First-principles data

AsIn2Sb in P-4m2
functional: PET-MAD-S 1.6 (machine-learned potential)
remark: without LO-TO splitting
highest Γ-point phonon frequency: 205 1/cm

nickeline (NiAs) in P63/mmc
functional: DFT-PBE
remark: without LO-TO splitting
highest Γ-point phonon frequency: 289 1/cm

Pb2SeTe in P3m1, cell parameters taken from Hg2SeTe
functional: MACE-MPA-0 (machine-learned potential)
remark: without LO-TO splitting
highest Γ-point phonon frequency: 130 1/cm

AgCoO2 in R-3m, +3% shear strain between [0001] and [11-20]
functional: PET-OMat-S+D3(BJ) (machine-learned potential)
remark: without LO-TO splitting
highest Γ-point phonon frequency: 674 1/cm